VFe4 (No. 87) by r2SCAN -> magnetisation 1.55 T, spin polarisation at Fermi level 9 %
CeGdSi2Br2 (P3m1) by r2SCAN+rVV10 -> magnetisation 0.45 T, spin polarisation at Fermi level -17 %
Ba3PdIn (No. 12) by r2SCAN -> magnetisation 0.007 T, spin polarisation at Fermi level -23 %
CePuO4 (No. 166) by r2SCAN+U -> magnetisation 0.58 T
K5Bi2F12 (No. 12) by r2SCAN -> magnetisation 0.029 T, spin polarisation at Fermi level -17 %
VNi12In3 (No. 123) by r2SCAN -> magnetisation 0.11 T, spin polarisation at Fermi level -62 %
NiPd3 (Pmm2) by r2SCAN -> magnetisation 0.39 T, spin polarisation at Fermi level -72 %
Ni5(SeO3)4Cl2 (P-1) by r2SCAN+U -> magnetisation 0.070 T
NiMnFeO4 (No. 74) by r2SCAN+U -> magnetisation 0.16 T
Cs2WF6 (P-3m1) by r2SCAN+U -> magnetisation 0.14 T
Y5In2Sn (No. 140) by r2SCAN -> magnetisation 0.053 T, spin polarisation at Fermi level 66 %
Na2TlNpBr6 (No. 146) by r2SCAN+rVV10 -> magnetisation 0.14 T
Ca8Zn3CoSi8O28 (No. 81) by r2SCAN+U -> magnetisation 0.057 T
La4AsN2 (No. 63) by r2SCAN -> magnetisation 0.032 T, spin polarisation at Fermi level -16 %
Cs4PuF7 (No. 12) by r2SCAN -> magnetisation 0.18 T
Ca(VO)2(PO4)2·4H2O (No. 1) by r2SCAN+U -> magnetisation 0.092 T
Rb3BiU3Se8 (No. 166) by r2SCAN+rVV10 -> magnetisation 0.19 T, spin polarisation at Fermi level 100 %
V4GaGeN2 (No. 187) by r2SCAN -> magnetisation 0.036 T, spin polarisation at Fermi level -9 %
BaCuF6 (No. 166) by r2SCAN -> magnetisation 0.11 T, spin polarisation at Fermi level 100 %
Fe2AlSi (No. 225) by r2SCAN -> magnetisation 0.097 T, spin polarisation at Fermi level -54 %
ordered Ba1.5Sr0.5YbReO6 (No. 8) by r2SCAN -> magnetisation 0.081 T, spin polarisation at Fermi level 100 %
La5Ga2Bi2 (No. 64) by r2SCAN+rVV10 -> magnetisation 0.042 T, spin polarisation at Fermi level 77 %
Ti3Mn2Ru (No. 123) by r2SCAN -> magnetisation 0.24 T, spin polarisation at Fermi level -65 %
KHgCdF6 (P312) by r2SCAN -> magnetisation 0.071 T, spin polarisation at Fermi level -100 %
Y2CoRh (No. 123) by r2SCAN -> magnetisation 0.052 T, spin polarisation at Fermi level 9 %
CoNi5Ga2 (No. 55) by r2SCAN -> magnetisation 0.40 T, spin polarisation at Fermi level -65 %
Mg2Co3Sn (No. 166) by r2SCAN -> magnetisation 0.61 T, spin polarisation at Fermi level 9 %
La8Co2C (No. 12) by r2SCAN -> magnetisation 0.023 T, spin polarisation at Fermi level 18 %
HfFeC (No. 189) by r2SCAN -> magnetisation 0.12 T, spin polarisation at Fermi level 9 %
NaCdNpBr6 (No. 163) by r2SCAN+U -> magnetisation 0.16 T
CoFeSbO6 (P-31c) by r2SCAN+U -> magnetisation 0.76 T
CoPtF6 (No. 163) by r2SCAN+U -> magnetisation 0.36 T